First-principles data

| Compound | Symmetry | Theory | Result |
|---|---|---|---|
| Y5Sc2 | C2/c | DFT (r2SCAN) | mean Bader charge (Y) 0.23 e; mean Bader charge (Sc) -0.58 e |
| Ca2AgO2(AsO4) | Cmc21 | DFT (r2SCAN) | mean Bader charge (Ag) 1.18 e; mean Bader charge (Ca) 1.64 e; mean Bader charge (As) 2.78 e; mean Bader charge (O) -1.21 e |
| Np2Tc3Ge4 | P2_1/c | DFT (r2SCAN) | mean Bader charge (Np) 1.34 e; mean Bader charge (Tc) -0.26 e; mean Bader charge (Ge) -0.48 e |
| Ba8AgAu2N | Cmmm | DFT (r2SCAN) | mean Bader charge (Ba) 0.87 e; mean Bader charge (Ag) -1.72 e; mean Bader charge (Au) -1.67 e; mean Bader charge (N) -1.90 e |
| Hg2P3Br | Pbcn | DFT (r2SCAN) | mean Bader charge (Hg) 0.37 e; mean Bader charge (P) -0.05 e; mean Bader charge (Br) -0.60 e |
| YRuRhB2 | I-4m2 | DFT (r2SCAN) | mean Bader charge (Y) 1.83 e; mean Bader charge (Ru) -0.52 e; mean Bader charge (Rh) -0.66 e; mean Bader charge (B) -0.32 e |
| Li2Al2CrSbO8 | Cm | r2SCAN+U | mean Bader charge (Li) 0.89 e; mean Bader charge (Al) 2.58 e; mean Bader charge (Cr) 1.85 e; mean Bader charge (Sb) 3.05 e; mean Bader charge (O) -1.48 e |
| MgAu4Al3 | I4/mmm | DFT (r2SCAN) | mean Bader charge (Mg) 1.65 e; mean Bader charge (Au) -1.73 e; mean Bader charge (Al) 1.76 e |
| Fe5Al3 | Cmmm | DFT (r2SCAN) | mean Bader charge (Fe) -0.81 e; mean Bader charge (Al) 1.35 e |
| C22H27CoO6Ti | P1 | r2SCAN+rVV10 | mean Bader charge (Ti) 1.98 e; mean Bader charge (Co) 0.59 e; mean Bader charge (H) 0.06 e; mean Bader charge (C) 0.14 e; mean Bader charge (O) -1.20 e |
| RaSi6ON8 | Imm2 | DFT (r2SCAN) | mean Bader charge (Ra) 1.62 e; mean Bader charge (Si) 3.21 e; mean Bader charge (O) -1.71 e; mean Bader charge (N) -2.39 e |
| AuSc4SeS2 | P2/m | DFT (r2SCAN) | mean Bader charge (Au) -1.82 e; mean Bader charge (Sc) 1.63 e; mean Bader charge (Se) -1.48 e; mean Bader charge (S) -1.61 e |
| BaAlSn3 | I4mm | DFT (r2SCAN) | mean Bader charge (Ba) 1.29 e; mean Bader charge (Al) 0.81 e; mean Bader charge (Sn) -0.70 e |
| La6CSe3S2 | C2/m | r2SCAN+rVV10 | mean Bader charge (La) 1.58 e; mean Bader charge (C) -2.15 e; mean Bader charge (Se) -1.42 e; mean Bader charge (S) -1.55 e |
| BaGe2As2 | P4_2mc | r2SCAN+rVV10 | mean Bader charge (Ba) 1.38 e; mean Bader charge (Ge) 0.22 e; mean Bader charge (As) -0.91 e |
| silver hexafluorotantalate | P-31c | DFT (r2SCAN) | mean Bader charge (Ag) 0.87 e; mean Bader charge (Ta) 3.29 e; mean Bader charge (F) -0.69 e |
| Nb2Co2Pd | P4/mbm | DFT (r2SCAN) | mean Bader charge (Nb) 1.19 e; mean Bader charge (Co) -0.82 e; mean Bader charge (Pd) -0.73 e |
| C3HI2NS | P2_1/c | r2SCAN+rVV10 | mean Bader charge (C) 0.11 e; mean Bader charge (H) 0.10 e; mean Bader charge (N) -1.27 e; mean Bader charge (S) 0.34 e; mean Bader charge (I) 0.24 e |
| (O2)Zn2F6 | P2/c | r2SCAN+rVV10 | mean Bader charge (Zn) 1.63 e; mean Bader charge (O) 0.27 e; mean Bader charge (F) -0.63 e |
| MgHf3Pt2 | Pmc2_1 | DFT (r2SCAN) | mean Bader charge (Mg) 1.54 e; mean Bader charge (Hf) 1.51 e; mean Bader charge (Pt) -3.04 e |
| Li4FeNbPo2O12 | P1 | DFT (r2SCAN) | mean Bader charge (Li) 0.90 e; mean Bader charge (Fe) 1.93 e; mean Bader charge (Nb) 2.91 e; mean Bader charge (Po) 2.98 e; mean Bader charge (O) -1.20 e |
| NbPdCu4 | F-43m | DFT (r2SCAN) | mean Bader charge (Nb) 1.33 e; mean Bader charge (Pd) -0.57 e; mean Bader charge (Cu) -0.19 e |
| Pt2ZrIn | Pmmn | DFT (r2SCAN) | mean Bader charge (Pt) -1.18 e; mean Bader charge (Zr) 1.80 e; mean Bader charge (In) 0.57 e |
| Ca2CoFeO6 | P-1 | r2SCAN+U | mean Bader charge (Ca) 1.62 e; mean Bader charge (Co) 1.77 e; mean Bader charge (Fe) 1.99 e; mean Bader charge (O) -1.16 e |
| ordered Mg0.5Cd0.5Te | Pmn2_1 | r2SCAN+rVV10 | mean Bader charge (Mg) 1.60 e; mean Bader charge (Cd) 0.62 e; mean Bader charge (Te) -1.11 e |
| CoP3O9 | P-1 | r2SCAN+U | mean Bader charge (Co) 1.90 e; mean Bader charge (P) 3.88 e; mean Bader charge (O) -1.50 e |
| Pt5CuZn6 | Cmmm | DFT (r2SCAN) | mean Bader charge (Pt) -0.74 e; mean Bader charge (Cu) 0.11 e; mean Bader charge (Zn) 0.60 e |
| Ba4Pt2Br | R-3m | r2SCAN+rVV10 | mean Bader charge (Ba) 1.06 e; mean Bader charge (Pt) -1.70 e; mean Bader charge (Br) -0.86 e |
| monoclinic PrMn7O12 | - | r2SCAN+U | mean Bader charge (Pr) 2.24 e; mean Bader charge (Mn) 1.81 e; mean Bader charge (O) -1.24 e |
| Tl2MgMnBr6 | P21/c | r2SCAN+U+rVV10 | mean Bader charge (Tl) 0.72 e; mean Bader charge (Mg) 1.72 e; mean Bader charge (Mn) 1.38 e; mean Bader charge (Br) -0.75 e |
| BaVWO6 | C2 | r2SCAN+U | mean Bader charge (Ba) 1.72 e; mean Bader charge (V) 2.22 e; mean Bader charge (W) 3.19 e; mean Bader charge (O) -1.19 e |
| Tl(HF)2(AsF6)F2 | P21/c | r2SCAN+rVV10 | mean Bader charge (Tl) 2.05 e; mean Bader charge (As) 3.27 e; mean Bader charge (H) 0.77 e; mean Bader charge (F) -0.68 e |